ordered Ge0.8Si0.2(100) [C2/m], 11.4 Å film, hydrogen-capped; DFT-LDA (remark: doubtful: the cell's symmetry or starting geometry may have kept it from a lower structure); E_vac − E_CBM 3.74 eV
Al2 Ga1 Sb3(11-20) [P3m1], 8.7 Å film; HSE; E_vac − E_CBM 3.96 eV
ordered Cd0.5Hg0.5Te(11-20) [P3m1], 6.9 Å film; GGA-PBEsol; E_vac − E_CBM 3.87 eV
beta-germanium nitride(0001), 7.7 Å film; DFT-LDA; E_vac − E_CBM 5.43 eV
chalcopyrite AgAlSe2 [I-42d], (110) surface, 4.2 Å film; GGA-PBEsol; E_vac − E_CBM 3.60 eV
ordered Mo0.5W0.5S2, freestanding sheet; GGA-PBEsol; E_vac − E_CBM 4.05 eV
ordered Sb2Se1.5S1.5 [Pmn2_1], freestanding sheet, 1 layer; PBE+D3(BJ) (remark: doubtful); E_vac − E_CBM 4.32 eV
LiGe2N3 [Cmc21], (110) surface, 14.3 Å film; DFT-LDA; E_vac − E_CBM 3.30 eV